Simulation summary

| Formula | Space group | Functional | Formation energy [eV per atom] |
|---|---|---|---|
| MnGeN2 | Pna21 | r2SCAN meta-GGA | -0.40 |
| Au₂Pd₅ | C2/c | r2SCAN meta-GGA | -0.03 |
| RuMg₂Ge₂ | C2/m | r2SCAN meta-GGA | -0.27 |
| SnHfSb | P4/nmm | r2SCAN meta-GGA | -0.38 |
| HfV4Mn5 | P4/mmm | r2SCAN meta-GGA | -0.18 |
| Bi₄Mg₂ScBa₂ | C2/m | r²SCAN+rVV10 | -0.85 |
| Ag₃SF₂ | Immm | r2SCAN meta-GGA | -0.84 |
| BaTlIO₆ | P3̄1c | r2SCAN meta-GGA | -1.21 |
| In₂MgBa₈ | C2/m | r2SCAN meta-GGA | -0.26 |
| V₂SeS₃ | Pm | r²SCAN+rVV10 | -0.99 |
| Mg₂B₂O₅ | P2₁/c | r2SCAN meta-GGA | -2.85 |
| Bi₆MgO₁₆S₂ | C2 | r2SCAN meta-GGA | -1.59 |
| La₂Ba₂Ge₄O₁₃ | C2/c | r2SCAN meta-GGA | -2.68 |
| La3CuSe6 | P21/m | r²SCAN+rVV10 | -1.84 |
| C6H18N2O10Te2V2 | P21/c | r²SCAN+U+rVV10 | -0.79 |
| NaK₂P | P6₃/mmc | r²SCAN+rVV10 | -0.42 |